SiTeS (P2₁/c) / r2SCAN+rVV10 / ΔEf: -0.39 eV atom⁻¹
SnGe₂O₄ (P4₂/mbc) / HSE06 / clamped-ion dielectric permittivity ε(∞): 4.36 / index of refraction: 2.09 / birefringence magnitude: 0.068 / R (below Eg): 0.124 / high-frequency polarizability α∞: 13.3 Å³ per formula unit
orthorhombic YMnO₃ (Pnma), at T = 300 K / r2SCAN+U / wavenumber below which modes carry 50% of the heat in a polycrystal with 100 nm grains: 97 1/cm / wavenumber below which modes carry 90% of the heat in a polycrystal with 100 nm grains: 402 1/cm
MgSb₂S₄ (C2/m), at T = 600 K / r2SCAN+rVV10 / wavenumber below which modes carry 50% of the heat in a polycrystal with 100 nm grains: 49 1/cm / wavenumber below which modes carry 90% of the heat in a polycrystal with 100 nm grains: 166 1/cm
Cu₂HgGeTe₂S₂ (Fmm2) / HSE06+SOC / intrinsic carrier density at 300 K: 2.2e+15 cm^-3 / intrinsic carrier density at 600 K: 3.7e+17 cm^-3 / intrinsic carrier density at 900 K: 3.2e+18 cm^-3
zinc nickel oxide (ZnNi₉O₁₀) (P1̄) / HSE06 / clamped-ion dielectric permittivity ε(∞): 5.01 / index of refraction: 2.24 / birefringence magnitude: 0.005 / R (below Eg): 0.146 / high-frequency polarizability α∞: 25.2 Å³ per formula unit
lithium niobium oxide (LiNbO₂) (P6₃/mmc), n-type carriers / r2SCAN+SOC / Seebeck coefficient at 300 K and a carrier concentration of 1e+18 cm⁻³: -652 μV/K / Seebeck coefficient at 300 K and a carrier concentration of 1e+19 cm⁻³: -456 μV/K / Seebeck coefficient at 300 K and a carrier concentration of 1e+20 cm⁻³: -272 μV/K / Seebeck coefficient at 300 K and a carrier concentration of 1e+21 cm⁻³: -146 μV/K
Ba3ZnPtO6 (R-3c), electrons / HSE06+SOC (remark: The electrons are so heavy that they may hop rather than move in bands, which the calculation assumes) / Seebeck coefficient at 600 K and a carrier concentration of 1e+18 cm⁻³: -830 μV/K / Seebeck coefficient at 600 K and a carrier concentration of 1e+19 cm⁻³: -632 μV/K / Seebeck coefficient at 600 K and a carrier concentration of 1e+20 cm⁻³: -434 μV/K / Seebeck coefficient at 600 K and a carrier concentration of 1e+21 cm⁻³: -239 μV/K
Ga2AlSb3 (I-4m2), electrons / HSE06+SOC / peak thermoelectric power factor per relaxation time at 300 K: 19 ×10¹⁰ W/(m K² s) / peak thermoelectric power factor per relaxation time at 600 K: 43 ×10¹⁰ W/(m K² s) / peak thermoelectric power factor per relaxation time at 900 K: 84 ×10¹⁰ W/(m K² s)
strontium scandium sulfide (SrSc₂S₄) (Pnma) / r2SCAN / average phonon frequency of the Sr atoms: 116 1/cm / average phonon frequency of the Sc atoms: 207 1/cm / average phonon frequency of the S atoms: 232 1/cm
CaVSi2O7 (C2) / r2SCAN+U and HSE06 / second-order elastic constant C46: 17.1 GPa
Na₂Si₂O₅ (P2₁/c), n-type carriers / HSE06+SOC / peak thermoelectric power factor per relaxation time at 300 K: 2.9 ×10¹⁰ W/(m K² s) / peak thermoelectric power factor per relaxation time at 600 K: 8.6 ×10¹⁰ W/(m K² s) / peak thermoelectric power factor per relaxation time at 900 K: 15 ×10¹⁰ W/(m K² s)
scheelite-type BaWO₄ / r2SCAN / Fröhlich α for holes: 7.8 / electron polaron coupling constant α: 5.5
Bi₂OSe₂ (Cmc2₁) / r2SCAN and r2SCAN+rVV10 / static k value: 65.0
NdY3S6 (P21/m) / r2SCAN / electron polaron coupling constant α: 1.57 / electron polaron stabilization energy: 63 meV / conduction-band polaron mass: 1.0 m0 / dimensionless Fröhlich hole–phonon coupling constant: 1.66 / h⁺ polaron binding energy: 67 meV / polaron mass for holes: 1.1 m0
zirconium ruthenium palladium antimonide (Zr₂RuPdSb₂) (I4̄2d) / r2SCAN / max. thickness-shear k²: 1.2 % / largest thin-film piezoelectric coefficient e31,f: 0.51 C/m² / highest figure of merit for piezoelectric energy harvesting: 1.2 GPa